Calculations on HfO2: polar orthorhombic HfO2 with 4 C and 1 N added, and 3 O removed, in charge state +1, structure 8e3c78 with PBEsol yield a ΔE vs. initial structure of -1.03 eV.